Calculated properties

compound & symmetry & case & method & remark & result \\
\hline
Mo$_{2}$N & I4$_{1}$/amd & Au in solid solution, element-rich limits at μ$_{i}$ = μ$_{i}$(pure element) or where a vacancy formation energy reaches zero, other compounds neglected & PBEsol on r2SCAN geometries & the same calculation in r2SCAN missed its lab check; the host's order may not be its lowest; the perfect host can distort, which makes this less sure; may not be converged with the cell's size; this route is in doubt & Q (V_Mo mechanism, equilibrium, Mo-rich, from the most stable site) 2.84 eV; equilibrium activation energy Q for diffusion via Mo vacancies in the N-rich limit, measured from its lowest-energy site 2.55 eV \\
MoSi$_{2}$ & I4/mmm & Ta in solid solution, element-rich limits at μ$_{i}$ = μ$_{i}$(pure element) or where a vacancy formation energy reaches zero, other compounds neglected & PBEsol on r2SCAN geometries & the same calculation in r2SCAN missed its lab check; may not be converged with the cell's size; this route is in doubt & Q (V_Mo mechanism, equilibrium, Mo-rich, from the most stable site) 10.05 eV; equilibrium activation energy Q for diffusion via Mo vacancies in the Si-rich limit, measured from its lowest-energy site 8.25 eV \\
MoN & Pnma & Ti in solid solution, element-rich limits at μ$_{i}$ = μ$_{i}$(pure element) or where a vacancy formation energy reaches zero, other compounds neglected & PBEsol on r2SCAN geometries & the same calculation in r2SCAN missed its lab check; the perfect host can distort, which makes this less sure; this route is in doubt & Q (V_Mo mechanism, equilibrium, Mo-rich, from the most stable site) 4.09 eV; equilibrium activation energy Q for diffusion via Mo vacancies in the N-rich limit, measured from its lowest-energy site 3.02 eV \\